Q: What does r2SCAN on r2SCAN+rVV10 geometries give for the reaction Ga-O + H2O → Ga-OH + H-O of one molecule with one Ga-O bond in amorphous InGaZnO4 (mean over 3 typical bonds) (remark: the same calculation in r2SCAN+rVV10 missed its lab check on reaction energies; a learned potential made the glass; the search is unsure in glasses with a metal; many such bonds gave no path; at some sites the attacked bond doesn't fully break; at some sites it includes a lasting rearrangement of the glass)?
A: The energy of reaction from the separated gas molecule and glass, negative when energetically favored is 0.76 eV.

Task: estimate the rev-vdW-DF2//r2SCAN+rVV10 result for the reaction O-H* + O-Hf(OtBu)3* → (O)2Hf(OtBu)2* + tBuOH (later ligand exchange; following O-H* + Hf(OtBu)4 → O-Hf(OtBu)3* + tBuOH; the grafted Hf is bonded to two O of the surface) on hydroxylated HfO$_{2}$ (monoclinic) ($\bar{1}$11), 2.3 terminal + 2.3 bridging OH/nm^2 (1.31 nm² supercell) (remark: not checked against measurements; may be largely strain).
Answer: reaction energy to the adsorbed products, before desorption 1.22 eV

Q: What does HSE06-D3(BJ)//r2SCAN+rVV10 give for the ligand transfer F* + HCOOH → HCOO* + HF, which hands HCOO to a top Al atom (originally bonded to 2 O and 2 F) on a-Al$_{2}$O$_{3}$ surface, F surface density 7.2 nm⁻² (1.11 nm² supercell) (remark: not checked against measurements; one patch of a glass that a learned potential made; the ligand ends on another atom; the surface is metastable, as it has a lower form)?
A: The reaction energy from the deepest bound state found to the separated products is 1.25 eV.

Q: What does optB88-vdW//rev-vdW-DF2 give for the reaction SiCl$_{3}$CH$_{3}$* → CH$_{3}$* + SiCl$_{3}$* on Si/Ti-terminated C54-TiSi$_{2}$(131) (axes a < b < c) (remark: not checked against measurements)?
A: The surface reaction energy ΔE, each adsorbate in its own cell is -0.93 eV.

Q: What does r2SCAN+rVV10 give for the reaction Si-Si + HBr → Si-Br + H-Si of one molecule with one Si-Si bond in SiOₓ (amorphous, x = 1.75, cell formula Si$_{40}$O$_{70}$) (at one representative 2.38 Å bond, attacked Si coordinated to 3 O and 1 Si, leaving Si coordinated to 3 O and 1 Si at 107°, 108° and 118° to that bond) (remark: this method missed its lab check on reaction energies; the glass is a bond-switching model)?
A: The energy of reaction from the separated gas molecule and glass, negative when energetically favored is 0.41 eV.

Q: What does rev-vdW-DF2 give for H$_{2}$* + Cl* → HCl* + H* on an Al-terminated Ni$_{2}$Al$_{3}$(10$\bar{1}$1) slab (remark: not checked against measurements)?
A: The surface reaction energy ΔE, each adsorbate in its own cell is 1.42 eV.

Q: What does rev-vdW-DF2//r2SCAN+rVV10 give for the etch step H(g) → H (on the site's neighbour Ge), with the surface's Ge-Ge parted (the first reaction of H• near the Ge-Ge back bond of (*Ge)(*Si)(*SiF)GeF) on F-covered Si$_{0.5}$Ge$_{0.5}$(100) surface (2×1, 1 F on each dimer atom) (near the site: one Ge that starts bonded to Si at 2.37, Ge at 2.43, Ge at 2.45 and Ge at 2.45 Å, 1.22 nm² cell) (remark: not checked against measurements; one random arrangement of the alloy)?
A: The ΔE$_{rxn}$ from isolated reactants to product is -1.24 eV.

Task: estimate the optB88-vdW//rev-vdW-DF2 result for SiH$_{2}$N(CH$_{3}$)$_{2}$* → SiHN(CH$_{3}$)$_{2}$* + H* on Si-terminated HfSi(210) (b < c < a) (remark: not checked against measurements).
Answer: surface reaction energy ΔE, each adsorbate in its own cell 0.06 eV

Task: estimate the r2SCAN+rVV10//rev-vdW-DF2 result for the elementary step CH$_{3}$OH* ⟶ CH$_{2}$OH* + H* on a Ru(10$\bar{1}$5) surface precovered with trimethylenemethane, C(CH2)3, at 2.2 nm⁻² (1.35 nm² cell, tmm: trimethylenemethane) (remark: not checked against measurements; the layer rearranges into a lower form than its reference; the layer has a lower arrangement that the search missed; the search may have missed a lower arrangement of the layer).
Answer: surface reaction energy ΔE, each adsorbate in its own cell -0.36 eV

Q: What does RPBE//rev-vdW-DF2 give for the reaction Al(CH3CH(CH2)CH3)(acac)* → Al(acac)* + CH3CH(CH2)CH3* on Al/Cu-terminated η2-CuAl(001) (axes b < c < a) (acac: acetylacetonate) (remark: this method puts whole depositions too far uphill)?
A: The surface reaction energy ΔE, each adsorbate in its own cell is 0.61 eV.

Task: estimate the r2SCAN+rVV10 result for the etch step *TaOCl + *Cl → TaOCl2(g) (the Ta is an adatom, and takes Cl from the terrace) on Ta(110) with 3.3 Cl per nm² on its terrace (1.23 nm² cell) (remark: not checked against measurements).
Answer: reaction energy to the adsorbed products, before desorption 0.67 eV and reaction energy to the most stable adsorbed product state found 0.59 eV

Q: What does RPBE//rev-vdW-DF2 give for *HCOOH → *COOH + *H on (CH$_{3}$)$_{3}$CN*-precovered Mo(321), 3.0 (CH$_{3}$)$_{3}$CN* nm⁻² (supercell area of 1.67 nm²) (remark: not checked against measurements; the layer rearranges into a lower form than its reference; the layer has a lower arrangement that the search missed; the search may have missed a lower arrangement of the layer)?
A: The surface reaction energy ΔE, each adsorbate in its own cell is -0.85 eV.

Task: estimate the r2SCAN+rVV10 result for the reaction Ge-Ge + H2O → Ge-OH + H-Ge of one molecule with one Ge-Ge bond in amorphous GeSe (at one 2.5 Å bond picked as typical, with the attacked Ge bonded to 2 Se and 2 Ge, and the leaving Ge to 2 Se and 2 Ge at angles of 92°, 99° and 144° to the bond) (remark: this method missed its lab check on reaction energies; a learned potential made the glass).
Answer: energy of reaction from the separated gas molecule and glass, negative when energetically favored 0.67 eV

Q: What does r2SCAN+rVV10 give for the reaction Hf-O + HCl → Hf-Cl + H-O of one molecule with one Hf-O bond in amorphous HfAl2O5 (at one 2.27 Å bond picked as typical, with the attacked Hf bonded to 7 O, and the leaving O to 3 Al and 1 Hf at angles of 79°, 100° and 125° to the bond) (remark: this method missed its lab check on reaction energies; a learned potential made the glass; other bonds change too; the search is unsure in glasses with a metal; the molecule falls apart with no barrier)?
A: The energy of reaction from the separated gas molecule and glass, negative when energetically favored is 1.32 eV.

Q: What does rev-vdW-DF2 give for SiHCl$_{3}$* → SiHCl$_{2}$* + Cl* over Si-terminated NiSi$_{2}$(111) in the presence of 5.2 CH$_{2}$CHCH$_{2}$ per nm² (supercell area of 1.15 nm²) (remark: not checked against measurements; the surface itself rearranges; the layer has a lower arrangement that the search missed; the search may have missed a lower arrangement of the layer)?
A: The surface reaction energy ΔE, each adsorbate in its own cell is 0.14 eV.

Q: What does optB88-vdW//rev-vdW-DF2 give for the reaction Al(CH3)3* → Al(CH3)2* + CH3* on Al/Co-terminated CoAl(110) precovered with 3.3 PF3 per nm² (0.91 nm² cell) (remark: this method puts whole depositions too far uphill; it may split as it lands; an adsorbed state may be short-lived)?
A: The surface reaction energy ΔE, each adsorbate in its own cell is -1.03 eV.

Task: estimate the optB88-vdW//rev-vdW-DF2 result for the reaction Si3H8* → SiH3SiH2SiH2* + H* on Si-terminated tetragonal MoSi2(112) precovered with 6.5 Br per nm² (1.24 nm² cell) (remark: not checked against measurements; the surface itself rearranges; the layer rearranges into a higher form than its reference, and a lower one may exist; the layer has a lower arrangement that the search missed).
Answer: surface reaction energy ΔE, each adsorbate in its own cell 0.07 eV

Q: What does rev-vdW-DF2 give for Al(CH$_{3}$)$_{2}$Br* splitting into Al(CH$_{3}$)Br* and CH$_{3}$* on the (110) facet of D0₂₃-ZrAl$_{3}$, Al-terminated (remark: this method puts whole depositions too far uphill)?
A: The surface reaction energy ΔE, each adsorbate in its own cell is -0.05 eV.

Q: What does HSE06-D3(BJ)//r2SCAN+rVV10 give for the reaction O-H* + SiCl4 → O-SiCl3* + HCl (first ligand exchange) on wurtzite ZnO(10$\bar{1}$0), hydroxylated with 3.0 nm⁻² terminal OH, 3.0 nm⁻² bridging OH and 3.0 nm⁻² H$_{2}$O (1.34 nm² supercell) (remark: not checked against measurements; a surface atom is also pulled from its site)?
A: The E$_{rxn}$ (separated products vs. separated reactants) is 0.35 eV and the energy cost of desorbing the gaseous product from the surface is 0.53 eV.

Q: What does optB88-vdW//rev-vdW-DF2 give for the reaction Al(CH3CH(CH2)CH3)I* → Al(CH3CH(CH2)CH3)* + I* on Al/Cu-terminated θ-CuAl2(101) (remark: this method puts whole depositions too far uphill)?
A: The surface reaction energy ΔE, each adsorbate in its own cell is 0.01 eV.

Q: What does r2SCAN+rVV10 give for the reaction Si-CH3 + H2S → Si-SH + CH4 of one molecule with one Si-CH3 bond in Si$_{30}$C$_{10}$O$_{55}$H$_{30}$ model of organosilicate glass (SiCOH) with a methyl-to-silicon ratio of 1:3 (one site picked for a low-lying TS, d(Si–C) = 1.84 Å, attacked Si bound to 3 O + 1 C, leaving C to 3 H + 1 Si, ∠Si–C–X = 111°, 111°, 111°) (remark: this method missed its lab check on reaction energies; the glass is a bond-switching model)?
A: The ΔE$_{rxn}$ (vs. free molecule + empty glass, by-product removed to the gas phase, negative = favourable) is -0.65 eV.

Q: What does optB88-vdW//rev-vdW-DF2 give for the surface reaction CHCHO_ads → CHCO_ads + H_ads on single-crystal Rh(100) (remark: not checked against measurements)?
A: The surface reaction energy ΔE, each adsorbate in its own cell is -0.07 eV.

Task: estimate the RPBE//r2SCAN+rVV10 result for the etch step (*Ge)(*GeF)GeF2 + H(g) → (*Ge)GeHF2 + *GeF• (H• breaking the Ge-Ge chain bond; once the site has reacted with 1 F2) on Ge(110) with one F bonded to every outermost Ge atom (1.36 nm² supercell) (remark: not checked against measurements).
Answer: reaction energy referenced to the separated reactants -1.20 eV and energy of reaction at the most stable site found, referenced to the separated reactants -1.31 eV

Q: What does r2SCAN+rVV10 give for the reaction Si-O + HCl → Si-Cl + H-O of one molecule with one Si-O bond in non-crystalline Zn$_{2}$SiO$_{4}$ (one site chosen for a low-lying TS, bond length 1.63 Å, attacked Si neighbors: 4 O, leaving O neighbors: 1 Si + 2 Zn, angles to the bond: 98°, 110°) (remark: this method missed its lab check on reaction energies; a learned potential made the glass; other bonds change too; the search is unsure in glasses with a metal; the molecule splits at another bond first)?
A: The energy of reaction from the separated gas molecule and glass, negative when energetically favored is 1.39 eV.